Computed values

compound, space group, system, method, electron effective mass [mₑ]
CdSn2GeO4, Cm, at 1.5 GPa, optB88-vdW, 0.93
Li2 S1, P4_2/mnm, -, LDA+SOC, 0.47
Al4 N5 Y1, I4/m, -, r2SCAN, 0.40
Bi1 Sb1 Se3, -, nanosheet, optB86b-vdW, 0.11
H1 O1 Rb1, P2_1/m, "+1.5% equibiaxial strain in (010), other strain components zero", PBEsol, 0.43
Bi1 O3 Sc1, R3c, (0001) plane strained biaxially by -0.5%, mBJ, 0.72
Hf1 O6 Sn2 Zr1, P4mm, -, PBE, 0.34
Pb1 S1 Se1 Zn1, P3m1, P = 6 GPa, PBE, 0.66
Cd1 Ge1 O4 Zn1, Imma, -, mBJ, 0.33
S2 Se3 Te1 Zn6, P3m1, sheared by +4.5% between the [0001] and [1-100] axes, PBE+D3(BJ)+U, 0.14
Ba2 Bi1 O6 Sb1, Fm-3m, (001) plane strained biaxially by +1.2%, GLLB-SC, 0.36
löllingite-type RuAs2, -, "+3% equibiaxial strain in (001), other strain components zero", PBE, 0.79